Calculated properties

According to r²SCAN, Ti2InN (space group P63/mmc) (at 600 K) (remark: metallic, and in good metals electrons carry most of the heat; by r2SCAN, their part is 22 W/(m K) at 300 K; the lattice part leaves out scattering by electrons, so may be too high) has a lattice thermal conductivity (a) of 11 W/(m K), a lattice thermal conductivity (b) of 11 W/(m K) and a lattice thermal conductivity (c) of 4.1 W/(m K). According to r²SCAN, monoclinic Be2Ge2As3P (space group C2, No. 5) (T = 600 K) has a lattice thermal conductivity of 18 W/(m K), an isotopically pure lattice thermal conductivity of 19 W/(m K), a lattice thermal conductivity in 100 nm grains of 8.1 W/(m K), a lattice thermal diffusivity of 9.0 mm²/s, an isochoric heat capacity of 2.06 MJ/(m³ K) and a heat capacity weighted anharmonic linewidth percent of frequency of 0.85.